Relaxed structures from a DFT study of these cases:
- the reaction Zr(tfac)3* + F* + Htfac(g) → Zr(tfac)4* + HF(g) (tfac = trifluoroacetylacetonate) at a top Zr atom (originally bonded to 6 F) on β-ZrF4(100)
- the reaction Zr(tfac)4* → Zr vacancy + Zr(tfac)4(g) (tfac = trifluoroacetylacetonate) at a top Zr atom (originally bonded to 6 F) on β-ZrF4(100)
- the reaction Zr* + 4 F* → Zr vacancy + ZrF4(g) at a top Zr atom (originally bonded to 6 F) on β-ZrF4(100)
- the reaction Zr* + 4 F* + 4 Htfac(g) → Zr vacancy + Zr(tfac)4(g) + 4 HF(g) (tfac = trifluoroacetylacetonate) at a top Zr atom (originally bonded to 6 F) on β-ZrF4(100)
- the etch reaction ZrF4(s) + 4 Htfac(g) → Zr(tfac)4(g) + 4 HF(g) (tfac = trifluoroacetylacetonate) of bulk ZrF4 (C2/c)
- a top Zr atom (originally bonded to 6 F) carrying 3 tfac (the surface has 3 F fewer; tfac = trifluoroacetylacetonate) on β-ZrF4(100)
- a top Zr atom (originally bonded to 6 F) carrying 4 tfac (the surface has 4 F fewer; tfac = trifluoroacetylacetonate) on β-ZrF4(100)

They can include metastable forms and reference structures, such as a clean host or a free molecule. Learned potentials proposed many of the starting structures, and made any amorphous part.

A slab (C20F136H16O8Zr32), relaxed in r2SCAN+rVV10 with the first 54 atoms held:
212
Lattice="12.5928 0 0 3.1541 12.1914 0 0 0 32.5" pbc="T T F"
F 8.293 0.229 6.013
F 3.203 1.425 6
F 3.574 6.325 6.014
F 11.076 7.521 6
F 10.513 4.226 6.604
F 6.764 6.041 6.618
F 5.794 10.322 6.604
F 14.638 12.137 6.617
F 1.495 4.386 6.896
F 9.369 10.482 6.896
F 5.878 0.895 7.079
F 13.751 6.991 7.079
F 4.005 3.724 7.285
F 11.879 9.819 7.285
Zr 4.113 1.719 7.613
Zr 2.83 5.574 7.57
Zr 11.987 7.815 7.613
Zr 10.704 11.67 7.57
F 10.845 2.102 8.087
F 6.126 8.197 8.088
F 8.74 5.354 8.188
F 4.021 11.45 8.188
F 11.486 5.972 8.32
F 6.767 12.068 8.32
F 4.787 5.819 8.4
F 12.66 11.915 8.4
Zr 11.532 0.152 8.48
Zr 10.416 4.125 8.471
Zr 6.812 6.248 8.48
Zr 5.697 10.221 8.471
F 7.436 0.999 9.049
F 2.662 2.151 9
F 2.717 7.094 9.049
F 10.536 8.247 9.001
F 0.376 1.393 9.327
F 5.309 2.244 9.284
F 8.855 3.015 9.265
F 12.305 3.808 9.312
F 6.688 4.335 9.289
F 8.249 7.488 9.327
F 13.182 8.34 9.285
F 4.135 9.111 9.265
F 7.586 9.904 9.312
F 14.561 10.431 9.289
F 2.225 4.56 9.396
F 10.1 10.656 9.396
F 10.72 0.757 10.428
Zr 7.088 2.545 10.386
Zr 1.327 2.974 10.4
F 10.132 5.055 10.414
F 6.001 6.853 10.428
Zr 2.369 8.641 10.386
Zr 9.201 9.069 10.4
F 5.413 11.15 10.414
F 3.132 3.337 11.433
F 14.101 7.056 11.444
F 9.705 7.279 11.439
F 6.198 0.971 11.472
F 1.837 1.198 11.458
F 8.634 1.638 11.496
F 5.618 3.458 11.549
F 8.022 4.051 11.473
F 13.414 4.642 11.545
F 3.922 7.737 11.488
F 10.947 9.424 11.53
F 3.308 10.15 11.453
F 8.659 10.764 11.517
F 12.279 2.463 11.561
F 7.571 8.553 11.562
F 13.495 9.592 11.567
F 12.205 0.094 12.349
Zr 9.389 5.388 12.337
Zr 4.659 11.482 12.344
Zr 10.605 1.466 12.364
F 10.285 3.483 12.374
F 7.509 6.196 12.385
Zr 5.881 7.557 12.378
F 5.579 9.581 12.365
F 11.393 5.686 12.746
F 5.122 5.665 12.769
F 6.666 11.772 12.819
F 12.967 11.793 12.774
Zr 4.278 3.802 13.135
F 2.729 5.226 13.071
F 12.486 7.883 13.105
F 10.566 11.254 13.115
Zr 13.408 6.006 13.162
Zr 12.188 9.926 13.196
Zr 8.685 12.064 13.163
F 4.607 1.772 13.252
F 2.564 2.878 13.872
F 1.453 0.62 13.975
F 6.915 1.218 14.007
F 9.295 1.807 14.003
F 6.245 3.634 14.03
F 9.426 6.762 13.953
F 4.577 7.869 13.977
F 8.425 10.077 13.96
F 3.91 10.394 13.989
F 11.794 1.887 14.056
F 13.091 4.167 14.057
F 8.674 4.331 14.062
F 2.128 7.303 14.101
F 7.095 7.987 14.065
F 14.025 9.718 14.138
F 10.66 8.92 14.168
Zr 0.953 2.31 15.121
Zr 7.797 2.729 15.115
F 4.131 4.513 15.107
F 12.574 6.348 15.144
Zr 8.875 8.385 15.115
F 4.931 0.057 15.151
Zr 3.12 8.87 15.196
F 11.999 10.902 15.156
F 2.835 1.525 15.926
F 7.974 6.758 16.113
F 6.001 2.207 16.175
F 12.011 3.4 16.224
F 4.986 9.121 16.188
F 9.767 10.059 16.161
F 8.185 0.947 16.3
F 9.557 3.072 16.258
F 1.895 3.821 16.288
F 3.553 7.003 16.285
F 10.411 7.518 16.324
F 14.014 8.247 16.332
F 7.353 4.254 16.427
F 2.819 10.29 16.428
F 0.397 1.093 16.48
F 7.567 9.182 16.465
Zr 4.468 1.123 16.998
Zr 3.358 5.091 17.014
Zr 12.377 7.274 17.017
F 12.006 9.288 17.099
Zr 11.165 11.216 17.08
F 6.454 11.518 17.107
F 5.38 5.499 17.218
F 14.038 5.974 17.393
F 4.066 3.144 17.459
F 9.294 12.113 17.462
F 11.39 5.506 17.583
F 13.16 11.449 17.625
Zr 10.816 3.561 17.848
Zr 7.351 5.811 17.902
Zr 6.082 9.66 17.87
F 9.004 4.506 18.208
F 6.198 7.644 18.234
F 10.438 1.626 18.286
F 8.668 7.029 18.649
O 12.724 3.033 18.707
H 2.848 8.02 18.718
O 10.463 10.046 18.834
F 4.152 0.994 18.88
F 6.597 2.473 18.881
F 3.424 5.218 18.919
F 12.449 7.456 18.942
F 4.536 10.035 18.919
O 8.302 0.271 19.033
F 7.41 10.002 19.218
O 14.321 10.119 19.465
Zr 13.63 12.094 19.547
F 6.758 5.191 19.611
O 12.475 0.303 19.692
H 13.276 5.291 19.733
C 7.263 0.46 19.83
C 13.391 3.148 19.767
C 2.677 7.981 19.791
O 10.676 3.905 19.919
C 9.891 10.308 19.918
C 6.948 1.925 20.069
H 2.259 7.022 20.08
H 9.018 8.417 20.198
C 14.397 9.099 20.212
H 3.646 8.094 20.288
C 9.64 11.667 20.32
C 0.832 0.753 20.42
C 13.625 4.489 20.379
C 1.324 2.028 20.471
F 8.019 2.604 20.505
H 2.093 4.616 20.593
H 10.965 6.358 20.596
H 9.262 6.057 20.845
C 9.528 9.17 20.797
F 5.955 2.112 20.931
O 10.478 1.43 21
F 5.775 11.476 20.979
H 8.838 11.886 21.009
C 10.45 4.352 21.072
H 10.459 8.716 21.147
H 2.079 2.232 21.218
C 10.259 5.817 21.23
O 12.665 11.154 21.195
H 13.097 4.523 21.338
C 13.678 9.023 21.426
C 4.595 11.931 21.411
H 8.928 9.479 21.648
F 3.778 10.886 21.593
C 12.851 10.044 21.809
H 13.741 8.128 22.026
C 10.463 2.11 22.07
C 10.4 3.482 22.186
H 10.329 6.142 22.267
F 1.649 0.303 22.616
C 12.071 9.887 23.123
F 10.966 10.632 23.137
F 11.296 0.231 23.231
H 10.321 3.91 23.174
F 11.706 8.603 23.322
C 10.468 1.279 23.359
F 9.235 0.81 23.605
F 12.831 10.244 24.168
F 10.858 1.982 24.429

A slab (C20F136H16O8Zr32), relaxed in r2SCAN+rVV10 with the first 54 atoms held:
212
Lattice="12.5928 0 0 3.1541 12.1914 0 0 0 32.5" pbc="T T F"
F 8.293 0.229 6.013
F 3.203 1.425 6
F 3.574 6.325 6.014
F 11.076 7.521 6
F 10.513 4.226 6.604
F 6.764 6.041 6.618
F 5.794 10.322 6.604
F 14.638 12.137 6.617
F 1.495 4.386 6.896
F 9.369 10.482 6.896
F 5.878 0.895 7.079
F 13.751 6.991 7.079
F 4.005 3.724 7.285
F 11.879 9.819 7.285
Zr 4.113 1.719 7.613
Zr 2.83 5.574 7.57
Zr 11.987 7.815 7.613
Zr 10.704 11.67 7.57
F 10.845 2.102 8.087
F 6.126 8.197 8.088
F 8.74 5.354 8.188
F 4.021 11.45 8.188
F 11.486 5.972 8.32
F 6.767 12.068 8.32
F 4.787 5.819 8.4
F 12.66 11.915 8.4
Zr 11.532 0.152 8.48
Zr 10.416 4.125 8.471
Zr 6.812 6.248 8.48
Zr 5.697 10.221 8.471
F 7.436 0.999 9.049
F 2.662 2.151 9
F 2.717 7.094 9.049
F 10.536 8.247 9.001
F 0.376 1.393 9.327
F 5.309 2.244 9.284
F 8.855 3.015 9.265
F 12.305 3.808 9.312
F 6.688 4.335 9.289
F 8.249 7.488 9.327
F 13.182 8.34 9.285
F 4.135 9.111 9.265
F 7.586 9.904 9.312
F 14.561 10.431 9.289
F 2.225 4.56 9.396
F 10.1 10.656 9.396
F 10.72 0.757 10.428
Zr 7.088 2.545 10.386
Zr 1.327 2.974 10.4
F 10.132 5.055 10.414
F 6.001 6.853 10.428
Zr 2.369 8.641 10.386
Zr 9.201 9.069 10.4
F 5.413 11.15 10.414
F 1.835 1.197 11.447
F 3.146 3.34 11.409
F 14.106 7.046 11.443
F 9.706 7.283 11.441
F 3.304 10.16 11.448
F 6.19 0.97 11.463
F 8.634 1.642 11.499
F 8.024 4.059 11.465
F 3.922 7.746 11.49
F 10.943 9.435 11.535
F 8.666 10.765 11.514
F 12.276 2.456 11.566
F 5.626 3.453 11.559
F 13.408 4.618 11.574
F 7.572 8.554 11.564
F 13.496 9.595 11.56
Zr 9.385 5.398 12.338
Zr 4.66 11.473 12.336
F 12.203 0.1 12.378
Zr 10.605 1.468 12.367
F 10.285 3.488 12.382
F 7.502 6.201 12.389
Zr 5.883 7.557 12.382
F 5.579 9.578 12.361
F 11.387 5.688 12.74
F 5.11 5.665 12.753
F 6.675 11.77 12.798
F 12.96 11.798 12.763
Zr 4.268 3.806 13.126
F 2.718 5.22 13.064
F 12.493 7.888 13.079
F 10.563 11.258 13.14
Zr 13.397 6.003 13.169
Zr 12.193 9.927 13.205
Zr 8.688 12.066 13.155
F 4.598 1.779 13.27
F 2.515 2.883 13.799
F 1.492 0.609 13.942
F 8.416 10.079 13.95
F 6.921 1.253 13.963
F 9.304 1.819 14.005
F 6.231 3.664 14.039
F 8.644 4.348 14.039
F 9.409 6.774 13.968
F 4.571 7.856 13.977
F 3.925 10.389 13.992
F 11.805 1.905 14.089
F 2.123 7.277 14.114
F 7.085 7.998 14.077
F 14.052 9.704 14.111
F 13.058 4.186 14.154
F 10.662 8.912 14.162
F 4.974 0.045 15.149
Zr 0.995 2.266 15.098
Zr 7.782 2.743 15.092
F 4.106 4.498 15.098
F 12.504 6.393 15.095
Zr 8.867 8.418 15.132
Zr 3.12 8.859 15.196
F 12.05 10.892 15.151
F 2.937 1.55 15.841
F 6.019 2.223 16.149
F 7.949 6.791 16.147
F 9.81 10.1 16.134
F 9.583 3.21 16.156
F 4.994 9.106 16.188
F 8.218 0.994 16.279
F 1.923 3.771 16.273
F 3.536 6.998 16.306
F 10.381 7.577 16.349
F 13.994 8.239 16.302
F 0.565 0.923 16.381
F 2.824 10.271 16.432
F 7.376 4.26 16.477
F 7.591 9.232 16.512
F 12.161 3.164 16.562
Zr 4.516 1.113 16.988
Zr 3.333 5.076 17.023
Zr 12.35 7.273 16.983
F 12.044 9.305 17.136
Zr 11.23 11.232 17.113
F 6.435 11.547 17.103
F 5.341 5.51 17.247
F 13.984 5.936 17.307
F 4.108 3.131 17.45
F 11.298 5.47 17.391
F 9.341 12.139 17.44
F 13.227 11.536 17.601
Zr 10.678 3.562 17.832
Zr 7.315 5.824 17.93
Zr 6.048 9.693 17.881
H 1.698 2.28 18.128
F 6.213 7.673 18.245
F 10.219 1.72 18.334
F 8.944 4.447 18.392
H 2.77 7.913 18.641
F 8.688 6.974 18.675
O 10.406 10.024 18.793
F 4.217 0.961 18.874
F 6.657 2.447 18.874
F 3.267 5.107 18.924
F 12.385 7.367 18.899
F 4.478 10.064 18.903
O 8.323 0.211 19.018
O 12.426 0.843 19.142
C 1.623 2.371 19.209
O 14.172 9.982 19.299
F 7.296 10.067 19.292
H 1.017 3.259 19.417
H 2.605 2.508 19.649
F 6.656 5.213 19.61
Zr 13.782 12.031 19.598
C 0.907 1.186 19.744
C 2.567 7.878 19.708
C 7.298 0.422 19.819
O 11.245 3.885 19.767
C 9.865 10.288 19.893
H 2.153 6.915 19.993
C 7.005 1.892 20.064
C 14.273 8.998 20.096
H 3.517 8.004 20.238
H 8.946 8.413 20.185
H 10.195 6.245 20.295
C 9.654 11.646 20.313
F 8.077 2.57 20.499
H 11.876 6.275 20.735
C 9.488 9.152 20.77
C 1.393 0.507 20.867
F 6.013 2.091 20.923
C 10.939 4.383 20.918
O 10.499 1.471 20.973
C 10.911 5.858 21.029
H 8.876 11.876 21.023
H 10.416 8.675 21.1
O 12.591 11.1 21.127
O 15.187 11.404 21.147
H 2.373 0.743 21.25
C 13.583 8.954 21.327
C 3.783 11.703 21.442
H 8.915 9.472 21.636
C 12.777 9.989 21.729
H 13.659 8.068 21.939
C 10.441 2.211 21.983
C 10.637 3.587 22.021
H 10.637 6.19 22.027
F 4.498 9.56 22.086
C 4.369 10.818 22.546
H 10.472 4.087 22.962
F 5.577 11.231 22.951
C 12.035 9.849 23.065
F 10.912 10.569 23.09
F 8.821 0.987 23.181
C 10.051 1.503 23.293
F 11.704 8.565 23.315
F 10.909 0.506 23.537
F 3.564 10.779 23.613
F 12.814 10.26 24.075
F 10.059 2.322 24.351

A slab (C20F136H16O8Zr32), relaxed in r2SCAN+rVV10 with the first 54 atoms held:
212
Lattice="12.5928 0 0 3.1541 12.1914 0 0 0 32.5" pbc="T T F"
F 8.293 0.229 6.013
F 3.203 1.425 6
F 3.574 6.325 6.014
F 11.076 7.521 6
F 10.513 4.226 6.604
F 6.764 6.041 6.618
F 5.794 10.322 6.604
F 14.638 12.137 6.617
F 1.495 4.386 6.896
F 9.369 10.482 6.896
F 5.878 0.895 7.079
F 13.751 6.991 7.079
F 4.005 3.724 7.285
F 11.879 9.819 7.285
Zr 4.113 1.719 7.613
Zr 2.83 5.574 7.57
Zr 11.987 7.815 7.613
Zr 10.704 11.67 7.57
F 10.845 2.102 8.087
F 6.126 8.197 8.088
F 8.74 5.354 8.188
F 4.021 11.45 8.188
F 11.486 5.972 8.32
F 6.767 12.068 8.32
F 4.787 5.819 8.4
F 12.66 11.915 8.4
Zr 11.532 0.152 8.48
Zr 10.416 4.125 8.471
Zr 6.812 6.248 8.48
Zr 5.697 10.221 8.471
F 7.436 0.999 9.049
F 2.662 2.151 9
F 2.717 7.094 9.049
F 10.536 8.247 9.001
F 0.376 1.393 9.327
F 5.309 2.244 9.284
F 8.855 3.015 9.265
F 12.305 3.808 9.312
F 6.688 4.335 9.289
F 8.249 7.488 9.327
F 13.182 8.34 9.285
F 4.135 9.111 9.265
F 7.586 9.904 9.312
F 14.561 10.431 9.289
F 2.225 4.56 9.396
F 10.1 10.656 9.396
F 10.72 0.757 10.428
Zr 7.088 2.545 10.386
Zr 1.327 2.974 10.4
F 10.132 5.055 10.414
F 6.001 6.853 10.428
Zr 2.369 8.641 10.386
Zr 9.201 9.069 10.4
F 5.413 11.15 10.414
F 3.136 3.337 11.427
F 14.099 7.056 11.441
F 9.704 7.278 11.438
F 6.2 0.973 11.477
F 1.838 1.198 11.459
F 8.634 1.638 11.496
F 8.022 4.052 11.472
F 13.415 4.64 11.546
F 3.921 7.736 11.487
F 10.944 9.423 11.534
F 3.309 10.15 11.451
F 8.657 10.768 11.515
F 12.279 2.463 11.561
F 5.621 3.457 11.553
F 7.572 8.554 11.562
F 13.495 9.593 11.569
F 12.204 0.095 12.347
Zr 9.389 5.387 12.338
Zr 4.658 11.482 12.343
Zr 10.605 1.466 12.363
F 10.284 3.483 12.376
F 7.509 6.196 12.387
Zr 5.882 7.557 12.379
F 5.578 9.58 12.363
F 11.393 5.686 12.744
F 5.126 5.661 12.773
F 6.664 11.769 12.825
F 12.968 11.794 12.775
Zr 4.274 3.801 13.133
F 2.729 5.229 13.066
F 12.484 7.885 13.102
F 10.566 11.257 13.11
Zr 13.407 6.008 13.16
Zr 12.188 9.929 13.2
Zr 8.685 12.062 13.163
F 4.604 1.769 13.258
F 2.552 2.879 13.855
F 1.448 0.617 13.975
F 6.91 1.211 14.027
F 9.291 1.805 14.003
F 6.236 3.622 14.044
F 9.43 6.764 13.952
F 4.577 7.866 13.974
F 8.428 10.078 13.957
F 3.909 10.392 13.985
F 11.792 1.887 14.056
F 13.089 4.174 14.061
F 8.669 4.329 14.062
F 2.127 7.307 14.097
F 7.097 7.992 14.063
F 14.023 9.721 14.141
F 10.663 8.92 14.175
Zr 0.952 2.31 15.117
Zr 7.798 2.724 15.121
F 4.119 4.504 15.101
F 12.574 6.357 15.143
Zr 8.878 8.387 15.115
F 4.939 0.052 15.159
Zr 3.121 8.87 15.194
F 11.992 10.902 15.159
F 2.841 1.529 15.905
F 7.977 6.755 16.098
F 6.025 2.201 16.228
F 12.01 3.394 16.223
F 4.99 9.119 16.175
F 9.759 10.071 16.16
F 8.194 0.944 16.317
F 9.555 3.063 16.261
F 1.89 3.817 16.29
F 3.55 7.004 16.276
F 10.408 7.519 16.335
F 14.017 8.255 16.333
F 7.352 4.251 16.428
F 2.828 10.292 16.428
F 0.41 1.094 16.483
F 7.567 9.172 16.469
Zr 4.461 1.115 16.992
Zr 3.355 5.089 17.01
Zr 12.382 7.28 17.018
F 12.004 9.29 17.098
Zr 11.159 11.215 17.096
F 6.445 11.514 17.096
F 5.375 5.505 17.18
F 14.047 5.98 17.392
F 4.068 3.142 17.452
F 9.301 12.131 17.495
F 11.429 5.503 17.584
F 13.164 11.448 17.617
Zr 10.816 3.567 17.845
Zr 7.336 5.825 17.883
Zr 6.075 9.657 17.865
F 9.04 4.587 18.148
F 6.158 7.639 18.227
F 10.469 1.62 18.267
O 12.723 3.038 18.718
F 8.613 7.062 18.665
H 2.875 8.011 18.695
O 10.445 10.043 18.821
F 4.14 0.997 18.868
F 3.436 5.212 18.914
F 12.458 7.466 18.942
F 4.533 10.046 18.913
O 8.332 0.247 19.075
F 7.407 9.988 19.206
O 14.355 10.114 19.447
Zr 13.678 12.09 19.529
F 6.734 5.116 19.552
O 12.513 0.308 19.707
H 13.253 5.308 19.733
C 13.39 3.166 19.776
C 2.705 7.971 19.768
C 7.359 0.417 19.945
F 8.04 2.678 19.929
O 10.648 3.916 19.903
C 9.866 10.299 19.906
H 2.279 7.014 20.054
H 9.016 8.394 20.188
C 14.431 9.093 20.193
H 3.674 8.075 20.265
C 0.872 0.769 20.426
C 13.613 4.512 20.38
C 9.662 11.644 20.352
C 1.34 2.053 20.481
F 6 2.26 20.527
C 7.254 1.807 20.569
H 2.081 4.649 20.588
H 10.923 6.367 20.579
C 9.511 9.158 20.785
H 9.23 6.046 20.875
F 5.844 11.508 20.919
O 10.472 1.445 20.968
C 10.442 4.354 21.065
H 10.448 8.724 21.148
H 8.922 11.855 21.11
H 2.099 2.267 21.221
C 10.241 5.817 21.231
O 12.732 11.162 21.197
H 13.09 4.545 21.342
C 13.718 9.017 21.41
C 4.672 11.945 21.391
H 8.901 9.463 21.63
F 3.874 10.888 21.584
C 12.904 10.046 21.802
F 7.627 1.788 21.865
C 10.524 2.109 22.046
H 13.775 8.119 22.004
C 10.437 3.48 22.175
H 10.335 6.141 22.266
F 1.757 0.307 22.594
F 11.459 0.215 23.1
C 12.128 9.894 23.118
F 11.042 10.664 23.144
H 10.403 3.905 23.167
C 10.668 1.274 23.328
F 11.735 8.616 23.307
F 9.477 0.823 23.74
F 12.904 10.223 24.16
F 11.208 1.978 24.333

A slab (C20F136H16O8Zr32), relaxed in r2SCAN+rVV10 with the first 54 atoms held:
212
Lattice="12.5928 0 0 3.1541 12.1914 0 0 0 32.5" pbc="T T F"
F 8.293 0.229 6.013
F 3.203 1.425 6
F 3.574 6.325 6.014
F 11.076 7.521 6
F 10.513 4.226 6.604
F 6.764 6.041 6.618
F 5.794 10.322 6.604
F 14.638 12.137 6.617
F 1.495 4.386 6.896
F 9.369 10.482 6.896
F 5.878 0.895 7.079
F 13.751 6.991 7.079
F 4.005 3.724 7.285
F 11.879 9.819 7.285
Zr 4.113 1.719 7.613
Zr 2.83 5.574 7.57
Zr 11.987 7.815 7.613
Zr 10.704 11.67 7.57
F 10.845 2.102 8.087
F 6.126 8.197 8.088
F 8.74 5.354 8.188
F 4.021 11.45 8.188
F 11.486 5.972 8.32
F 6.767 12.068 8.32
F 4.787 5.819 8.4
F 12.66 11.915 8.4
Zr 11.532 0.152 8.48
Zr 10.416 4.125 8.471
Zr 6.812 6.248 8.48
Zr 5.697 10.221 8.471
F 7.436 0.999 9.049
F 2.662 2.151 9
F 2.717 7.094 9.049
F 10.536 8.247 9.001
F 0.376 1.393 9.327
F 5.309 2.244 9.284
F 8.855 3.015 9.265
F 12.305 3.808 9.312
F 6.688 4.335 9.289
F 8.249 7.488 9.327
F 13.182 8.34 9.285
F 4.135 9.111 9.265
F 7.586 9.904 9.312
F 14.561 10.431 9.289
F 2.225 4.56 9.396
F 10.1 10.656 9.396
F 10.72 0.757 10.428
Zr 7.088 2.545 10.386
Zr 1.327 2.974 10.4
F 10.132 5.055 10.414
F 6.001 6.853 10.428
Zr 2.369 8.641 10.386
Zr 9.201 9.069 10.4
F 5.413 11.15 10.414
F 3.136 3.338 11.427
F 14.1 7.056 11.441
F 9.704 7.278 11.438
F 6.2 0.974 11.477
F 1.838 1.198 11.459
F 8.634 1.638 11.496
F 8.022 4.052 11.472
F 13.415 4.64 11.546
F 3.922 7.736 11.487
F 10.944 9.423 11.533
F 3.309 10.15 11.451
F 8.656 10.768 11.514
F 12.278 2.464 11.561
F 5.621 3.457 11.553
F 7.572 8.553 11.562
F 13.496 9.593 11.57
F 12.204 0.095 12.346
Zr 9.389 5.387 12.338
Zr 4.658 11.482 12.343
Zr 10.605 1.465 12.363
F 10.283 3.483 12.376
F 7.509 6.196 12.387
Zr 5.882 7.557 12.379
F 5.578 9.58 12.363
F 11.393 5.685 12.744
F 5.125 5.661 12.773
F 6.664 11.77 12.825
F 12.968 11.794 12.775
Zr 4.274 3.801 13.133
F 2.729 5.229 13.067
F 12.483 7.885 13.1
F 10.566 11.258 13.106
Zr 13.407 6.008 13.16
Zr 12.188 9.929 13.2
Zr 8.685 12.062 13.163
F 4.604 1.77 13.258
F 2.551 2.878 13.854
F 1.448 0.616 13.975
F 6.91 1.21 14.028
F 9.29 1.805 14.003
F 6.237 3.622 14.043
F 9.43 6.765 13.952
F 4.577 7.866 13.974
F 8.429 10.078 13.956
F 3.906 10.391 13.984
F 11.791 1.886 14.056
F 13.089 4.174 14.061
F 8.669 4.329 14.063
F 2.126 7.308 14.097
F 7.098 7.992 14.062
F 14.02 9.719 14.143
F 10.664 8.921 14.176
Zr 0.951 2.31 15.117
Zr 7.798 2.724 15.121
F 4.119 4.501 15.102
F 12.575 6.358 15.143
Zr 8.878 8.387 15.116
F 4.938 0.052 15.159
Zr 3.121 8.87 15.195
F 11.99 10.906 15.156
F 2.84 1.529 15.904
F 7.975 6.755 16.097
F 6.024 2.201 16.227
F 12.01 3.395 16.222
F 4.988 9.118 16.177
F 9.757 10.072 16.161
F 8.194 0.946 16.319
F 9.555 3.064 16.261
F 1.89 3.817 16.289
F 3.55 7 16.274
F 10.407 7.517 16.335
F 14.02 8.254 16.338
F 7.351 4.251 16.429
F 2.827 10.295 16.424
F 0.409 1.094 16.483
F 7.566 9.172 16.468
Zr 4.46 1.114 16.991
Zr 3.354 5.088 17.012
Zr 12.382 7.28 17.017
F 12.003 9.29 17.091
Zr 11.159 11.215 17.095
F 6.445 11.513 17.094
F 5.373 5.503 17.186
F 14.046 5.979 17.393
F 4.067 3.14 17.452
F 9.3 12.131 17.495
F 11.429 5.503 17.585
F 13.164 11.447 17.617
Zr 10.816 3.566 17.843
Zr 7.336 5.826 17.883
Zr 6.075 9.658 17.866
F 9.041 4.589 18.147
F 6.157 7.639 18.227
F 10.471 1.619 18.266
O 12.723 3.041 18.717
F 8.613 7.065 18.661
H 2.883 8.017 18.691
O 10.446 10.042 18.819
F 4.135 0.994 18.866
F 3.431 5.206 18.916
F 12.458 7.47 18.941
F 4.534 10.049 18.913
O 8.332 0.245 19.072
F 7.406 9.989 19.208
O 14.358 10.115 19.445
Zr 13.678 12.089 19.529
F 6.739 5.119 19.555
O 12.512 0.311 19.706
H 13.247 5.311 19.736
C 13.387 3.169 19.777
C 2.709 7.972 19.763
C 7.359 0.416 19.942
F 8.041 2.677 19.924
O 10.647 3.911 19.903
C 9.869 10.297 19.905
H 2.282 7.014 20.044
H 9.014 8.395 20.188
C 14.435 9.093 20.19
H 3.677 8.073 20.265
C 0.869 0.773 20.428
C 13.605 4.515 20.384
C 9.663 11.642 20.35
C 1.338 2.057 20.483
F 5.996 2.261 20.506
C 7.249 1.808 20.561
H 2.072 4.654 20.596
H 10.908 6.362 20.569
C 9.515 9.156 20.784
H 9.216 6.04 20.872
F 5.838 11.507 20.924
O 10.466 1.442 20.969
C 10.433 4.351 21.063
H 10.452 8.718 21.14
H 8.924 11.854 21.109
H 2.094 2.271 21.225
C 10.228 5.814 21.225
O 12.73 11.157 21.195
H 13.078 4.546 21.343
C 13.72 9.014 21.406
C 4.667 11.949 21.395
H 8.911 9.462 21.634
F 3.866 10.895 21.59
C 12.904 10.041 21.798
F 7.612 1.793 21.86
C 10.509 2.108 22.046
H 13.778 8.115 21.999
C 10.421 3.478 22.174
H 10.325 6.143 22.258
F 1.754 0.312 22.597
F 11.449 0.223 23.111
C 12.126 9.885 23.112
F 11.034 10.647 23.135
H 10.379 3.904 23.165
C 10.643 1.273 23.33
F 11.742 8.605 23.305
F 9.452 0.808 23.724
F 12.898 10.223 24.156
F 11.16 1.981 24.343
